{"compound": "V12PbAs3", "space_group": "Fm-3", "method": "PET-MAD-S 1.6 (machine-learned potential)", "frequency of the lowest Γ-point optical mode (negative values denote imaginary frequencies) [1/cm]": 116.8}
{"compound": "Sc3Sb2Te", "space_group": "P-3m1, no. 164", "method": "DFT (PBEsol)", "frequency of the lowest Γ-point optical mode (negative values denote imaginary frequencies) [1/cm]": 94.09}
{"compound": "Si4Ge3Sn", "space_group": "Pmm2, no. 25", "system": "(010) plane strained biaxially by +4.5%, remaining dimensions unchanged", "method": "DFT (PBEsol)", "frequency of the lowest Γ-point optical mode (negative values denote imaginary frequencies) [1/cm]": 73.10}
{"compound": "Ni5Ti", "space_group": "P63/mmc, no. 194", "method": "PET-OMat-S (machine-learned potential)", "frequency of the lowest Γ-point optical mode (negative values denote imaginary frequencies) [1/cm]": -56.81}
{"compound": "NbMoHf", "space_group": "P4/nmm, no. 129", "method": "PET-OMAD-S (machine-learned potential)", "frequency of the lowest Γ-point optical mode (negative values denote imaginary frequencies) [1/cm]": 51.53}
{"compound": "Fr3CsBrCl3", "space_group": "Amm2", "method": "PET-MAD-S 1.6 (machine-learned potential)", "frequency of the lowest Γ-point optical mode (negative values denote imaginary frequencies) [1/cm]": 18.61}
{"compound": "Zn3Sr2BaO6", "space_group": "C2, no. 5", "method": "rigid-ion Morse (force field)", "frequency of the lowest Γ-point optical mode (negative values denote imaginary frequencies) [1/cm]": 73.95}
{"compound": "Sr2InAg4Ga3", "space_group": "P-4m2", "method": "PET-OMAD-S (machine-learned potential)", "frequency of the lowest Γ-point optical mode (negative values denote imaginary frequencies) [1/cm]": 47.53}
{"compound": "InSeO3F", "space_group": "P-1", "method": "SevenNet-0 (machine-learned potential)", "frequency of the lowest Γ-point optical mode (negative values denote imaginary frequencies) [1/cm]": 54.47}
{"compound": "PtSr2Ge", "space_group": "R3m, no. 160", "method": "DFT (PBEsol)", "frequency of the lowest Γ-point optical mode (negative values denote imaginary frequencies) [1/cm]": 80.39}
{"compound": "AuPd2Ta", "space_group": "R-3m, no. 166", "method": "PET-MAD-S 1.6 (machine-learned potential)", "frequency of the lowest Γ-point optical mode (negative values denote imaginary frequencies) [1/cm]": 49.45}
{"compound": "Al3CuNb2", "space_group": "R-3m, no. 166", "method": "DFT (PBEsol)", "frequency of the lowest Γ-point optical mode (negative values denote imaginary frequencies) [1/cm]": 130.4}
{"compound": "Mn5Mo2", "space_group": "I4/mmm", "method": "PET-OMat-S (machine-learned potential)", "frequency of the lowest Γ-point optical mode (negative values denote imaginary frequencies) [1/cm]": 94.28}
{"compound": "CoAu7", "space_group": "Fm-3m, no. 225", "method": "hybrid DFT (HSE06)", "remark": "not the ground state", "frequency of the lowest Γ-point optical mode (negative values denote imaginary frequencies) [1/cm]": 46.66}
{"compound": "Fe4WV", "space_group": "F-43m, no. 216", "method": "DFT (PBEsol)", "frequency of the lowest Γ-point optical mode (negative values denote imaginary frequencies) [1/cm]": 54.20}
{"compound": "Al6CoCu4Fe", "space_group": "Amm2, no. 38", "method": "PET-OMat-S (machine-learned potential)", "frequency of the lowest Γ-point optical mode (negative values denote imaginary frequencies) [1/cm]": 56.96}